Computed values

| Formula | Space group | Case | Functional | Result |
|---|---|---|---|---|
| Ti3VSi2Ge2 | Pmmm | neutral Si vacancy, 32-atom cell | HSE06 | density of states within about 0.4 eV of the Fermi level 0.455 states/eV per atom |
| HfTi₄C₂N₃ | R3m, #160 | neutral missing Hf atom, 40-atom cell | HSEsol | density of states within about 0.4 eV of the Fermi level 0.208 states/eV per atom |
| Ca₂GaAl | Cmcm, #63 | neutral interstitial H atom, 32-atom cell | r2SCAN | density of states within about 0.4 eV of the Fermi level 0.524 states/eV per atom |
| MnCo4In3 | C2/m | - | HSE06 | density of states within about 0.4 eV of the Fermi level 0.412 states/eV per atom; spin polarisation near the Fermi level -45.81 %; largest spin moment on one atom 3.970 μB |
| Ca2RhIn8 | P4/mmm | neutral Rh-on-In antisite (site 3 of 3), 33-atom cell | PBEsol | density of states within about 0.4 eV of the Fermi level 0.441 states/eV per atom |
| TiVO₄ | I4₁md, #109 | - | PBEsol | density of states within about 0.4 eV of the Fermi level 0.337 states/eV per atom; spin polarisation near the Fermi level 79.74 %; largest spin moment on one atom 0.944 μB; energy of mixing from VO2 and TiO2 in the Pnnm structure 18.55 meV/atom |
| Ca2MnAlO5 | Ima2 | Cl substituting for O (next to 2 Al), 1 in 20 | optPBE-vdW | density of states within about 0.4 eV of the Fermi level 0.067 states/eV per atom; spin polarisation near the Fermi level 14.58 %; net spin moment of the cell 16.94 μB; largest spin moment on one atom 3.771 μB |
| Ti₃AsSe₃ | P6₃/m, #176 | - | rMS-RPBEl | density of states within about 0.4 eV of the Fermi level 0.653 states/eV per atom |
| NiCuAl₂ | Cm, #8 | - | SOGGA | density of states within about 0.4 eV of the Fermi level 0.537 states/eV per atom |
| Ba2Pt4Ga3Sb | C222 | - | HSE06 | density of states within about 0.4 eV of the Fermi level 0.318 states/eV per atom |
| Mg2Pt4AlSi3 | P-4m2 | neutral Pt vacancy (site 1 of 3), 40-atom cell | r2SCAN | density of states within about 0.4 eV of the Fermi level 0.395 states/eV per atom |
| YFePd₆ | P4/mmm, #123 | Sr substitutional on Y, 1 in 4 | r2SCAN | density of states within about 0.4 eV of the Fermi level 0.645 states/eV per atom; spin polarisation near the Fermi level -21.73 %; net spin moment of the cell 17.95 μB; largest spin moment on one atom 3.641 μB |